DFT results

Crystal	System	Functional	Remark	Projectile kinetic energy Ek at time 32.9 fs [eV]	Projectile kinetic energy Ek at time 40.5 fs [eV]	Projectile kinetic energy Ek at time 79.9 fs [eV]	Projectile kinetic energy Ek at time 196.3 fs [eV]	Projectile kinetic energy Ek at time 361.3 fs [eV]	Projectile kinetic energy Ek at time 529.3 fs [eV]
Si(111), with one H on each top Si atom, after 7.8 exchanges per nm² of H for Cl	one impact of a neutral 25 eV Ar atom, incident along the normal, on a line that passes 1.72 Å from Cl 2.1 Å above the top and 1.72 Å from Si at the top, slab at 0 K, depths below the host's highest atom, negative above it	r²SCAN molecular dynamics	one trajectory, not a mean	15.65	14.97	6.01	0.18	0.02	0.03